the gas-phase dissociative ionization e⁻ + GaMe(NH2) → GaMe + NH2⁺ + 2 e⁻ by B2GP-PLYP-D3(BJ)//ωB97X-D3(BJ) (remark: not checked against measurements) → thermodynamic threshold energy at 0 K 13.21 eV
aqueous [Ba(H2PO4)(H2O)8]⁺, tricapped trigonal prismatic, singlet, ligand bound by 1 phosphoryl O, protonated at phosphoryl O ×2; ligand, in any protonation state: phosphate by ωB97M-V/SMD//B3LYP-D4 with 12 explicit outer waters → summed IAO partial charge of the outer waters 0.45 e
amorphous InGaZnO₄ (a-InGaZnO₄), Zn atom (bonded to 4 O; 3.23 Å from the defect) at interstitial H (charge +1; as a hydroxyl; nearest metals Zn at 2.5 Å, Zn at 2.5 Å, In at 2.6 Å, Zn at 2.7 Å and Ga at 3.1 Å) by LAK on r²SCAN geometries (remark: such values missed their lab check; a learned potential made the glass; includes a lasting rearrangement of the glass) → ⁶⁷Zn quadrupole coupling C_Q (eQV_zz/h) 17.4 MHz
tetragonal PTO, Na atom occupying a Ti lattice site, Δμi = 0 for all elements, relative to the elemental phases by rev-vdW-DF2 with HSE06 band edges (remark: not checked against measurements) → E_form (EF at midgap) 5.35 eV, stable charge state q at midgap EF -3 e
N_Sc in Al₃Sc(111) (Al/Sc-terminated, site depth 2.6 Å), optimized geometry has N off its nominal site by BEEF-vdW on rescaled rev-vdW-DF2 geometries (remark: the same calculation in rev-vdW-DF2 missed its lab check on pure metals) → energy change on replacing one scandium atom with nitrogen drawn from gaseous NH₃ less 3/2 H₂, the removed atom going to solid scandium 2.33 eV, solute segregation energy (zero at the corresponding site 4.9 Å deep, negative where this site is more stable) -0.23 eV
Y-doped SrTiO₃ perovskite with 1 Y on Ti sites and 1 interstitial hydrogen per 8 f.u., lowest-energy configuration found, zero stress, space group P1 by HSE06 on r²SCAN+rVV10 geometries (remark: not checked against measurements) → theoretical bandgap 3.68 eV
AlN(0001) with 75% of the surface Al atoms bearing NH₂ and 25% bearing NH₃, reaction N-H* + HfI4 → N-HfI3* + HI, 1.00 nm² surface unit cell by HSE06-D3(BJ)//r²SCAN+rVV10 (remark: not checked against measurements; the polar slab has an unscreened field) → E(separated products) − E(separated reactants) -1.54 eV
Si-Si bond hydrolysis (Si cluster model: Si(OH)₃-SiH₃, assisting ion: F⁻, solvent: water), microsolvated by 3 extra waters, 1 mol/L etchant, associative route, not the most favorable path found by r²SCAN-D4/SMD//B3LYP-D4 (remark: this method missed its lab check) → activation free energy at 25 °C (largest rise from the reactants or any earlier minimum) 73.1 kJ/mol
amorphous In2O3, In atom (bonded to 6 O at 2.03 to 2.26 Å), defect-free, quenched sample 1 by LAK on r²SCAN geometries (remark: such values missed their lab check, which had only other elements; a learned potential made the glass; the sign means little, as η is near 1) → QCC C_Q for In-115 180 MHz
dititanium nitride (Ti₂N) [No. 136], interstitial Li by DFT (r2SCAN) (remark: not checked against measurements) → impurity formation energy of Li with μ_Li = E_bulk(Li) 3.61 eV
gaseous Ga(SiCl3)(CH3)2 by ωB97X-D3(BJ) → μ_tot 3.18 D
tantalum (Ta) [No. 229], biaxial tension, εxx = εyy, σzz = 0, z ⊥ (111) by DFT (r2SCAN) → length of the most stretched Ta–Ta bond at 0% biaxial strain 2.860 angstrom, length of the most stretched Ta–Ta bond at 0.8% biaxial strain 2.878 angstrom, length of the most stretched Ta–Ta bond at 2% biaxial strain 2.905 angstrom, length of the most stretched Ta–Ta bond at 4% biaxial strain 2.949 angstrom, length of the most stretched Ta–Ta bond at 6% biaxial strain 2.995 angstrom
ClF₃ adsorbed on Si₀.₅Ge₀.₅(100) with OH on the Si and H on the Ge of each dimer, on alternate sides of the row, associative (non-dissociative) adsorption at 0.82 nm⁻² by r²SCAN+rVV10 (remark: one random arrangement of the alloy; at best metastable, as a reacted form is lower in r2SCAN+rVV10) → net atoms-in-molecules (Bader) charge on the adsorbate -0.52 e, vacuum level shift upon adsorption 1.25 eV
non-crystalline Si₂N₂O, reaction Si-N + NH3 → Si-NH2 + H-N of one molecule with one Si-N bond, at one 1.69 Å bond picked as typical, with the attacked Si bonded to 1 O and 3 N, and the leaving N to 3 Si at angles of 90° and 156° to the bond, at the transition state by r²SCAN+rVV10 (remark: a learned potential made the glass; the attacked bond doesn't fully break; a higher saddle may lie on the way) → Si–N distance (attacked atom to leaving atom) 1.89 angstrom, distance of the molecule's nitrogen atom from the attacked silicon atom 1.84 angstrom, interatomic distance between the reacting molecule's N and the migrating H 1.50 angstrom, distance between the leaving N and the transferred H 1.11 angstrom
Y substituting for Hf paired with an O vacancy at the 180° domain wall on (100) in polar orthorhombic (Pca2₁) HfO₂, with the tetragonal pattern reversed and the polar layers in register, charge +1, defect at (0, 0, 0) and (-0.25, -0.25, 0.25) of the non-polar parent's cell, 3-fold O site, one defect per 51 Å² of wall by LDA on r²SCAN+rVV10 geometries (remark: not checked against measurements; uncorrected for its images' field, which can attract the wall) → magnitude of ΔE between the domains on either side of the wall 0.001 eV
cleavage of the Ge–Ge bond in the Ge cluster model GeH₂(GeH₃)-GeH₃ by aqueous NH₂O⁻, 3 additional explicit water molecules, 1 M etchant, direct pathway without adduct formation by r²SCAN-D4/SMD//B3LYP-D4 (remark: this method missed its lab check; ωB97M-V's barriers for Ge and SiGe are far above those from measured etch rates) → activation free energy at 25 °C (largest rise from the reactants or any earlier minimum) 111.1 kJ/mol, decadic logarithm of the Eyring–Polanyi rate per bond in s⁻¹ at 25 °C with etchant at 1 mol dm⁻³ -6.7